First-principles data

We ran RPBE//r2SCAN+rVV10 on the reaction CBr4(g) → CBr3* + Br* (dissociative adsorption; CBr3 goes to the Ga atom and Br to the N atom) at two bonded surface atoms (bare Ga and bare N) on clean GaN(10-10) (1.32 nm² cell) (remark: not checked against measurements) and found that its adsorption energy before reaction (negative if bound) is -0.04 eV and its reaction energy with the separated reactants as the zero of energy, to the product is -0.15 eV. When the transition state of the gas-phase protolysis Si(CH3)3(N(CH3)2) + CH3CH2OH → Si(CH3)3(OCH2CH3) + HN(CH3)2 (on the singlet potential energy surface) is calculated with ωB97X-D3(BJ), the H-N distance (forming bond) is 1.13 angstrom and the Mayer bond order of the incipient H···N bond is 0.65. When the ligand transfer Cl* + Hdmae → dmae* + HCl (dmae = 2-dimethylaminoethoxide), which hands dmae to a top Ni atom (originally bonded to 5 Cl) on (10-14)-oriented NiCl2 surface (1.44 nm² surface cell) is calculated with ωB97M-V//r2SCAN+rVV10 (remark: r2SCAN+rVV10 missed its lab check on barriers; a higher saddle may lie on the way; a lower path may exist; the barrier may be largely the molecule's release from another site), the E(TS) − E(adsorbed state) is 1.87 eV, the transition-state energy relative to the separated reactants is 0.22 eV and the reverse barrier from the adsorbed products is 1.01 eV. We ran HSE06 on a Cu dopant on a Mg site in rock salt MgO (charge 0, spin 1/2, about D4h symmetry) and found that its total spin population on the Cu atoms is 0.77 electrons, its total spin population on the Mg atoms is 0.01 electrons and its total spin population on the O atoms is 0.23 electrons. When an O atom (bonded to 4 Hf at 2.13 to 2.25 Å; 3.0 Å from the defect's centre; 2.7 Å into the monoclinic HfO2 from the interface) at an O vacancy (charge 0; 3.5 Å into the monoclinic HfO2 from the interface) in a stack of monoclinic HfO2(001) film on an amorphous SiO2 substrate is calculated with HSE06 ΔSCF (remark: atoms' shifts narrowly missed their lab check; one small model of the interface), the O 1s XPS chemical shift from the mean line inside the monoclinic HfO2 layer of the defect-free stack is 0.49 eV. When Ta migration by the interstitial mechanism in W2C (P-31m) is calculated with r²SCAN, the QTAIM (Bader) net atomic charge of Ta at the saddle point is 0.85 e, the magnetic moment of Ta at the transition state is 0 μB, the relaxation volume ΔV_rel at the transition state is 20.9 Å³, the nearest tantalum-carbon distance at the transition state is 2.21 angstrom and the nearest tantalum-tungsten distance at the transition state is 2.49 angstrom. When interstitial F in ZrB2 (P6/mmm) (most stable site, F next to 3 Zr and 8 B) is calculated with r²SCAN, the lowest of the three local vibrational mode energies of F (host atoms fixed) is 36 meV, the second-lowest of the three local vibrational mode energies of F (host atoms fixed) is 76 meV and the highest vibrational mode energy ħω of F (host atoms fixed) is 76 meV. We ran ωB97M-V//ωB97X-D3(BJ) on the gas-phase dissociation MnCp(CO)(SMe2)⁺ → MnCp(CO)⁺ + Me2S (remark: not checked against measurements; a ground state's spin is unsure) and found that its E_diss at 0 K is 1.31 eV.